Task: estimate the PBE result for Tl3GaCl5 (P-3).
Answer: E_form -1.07 eV/atom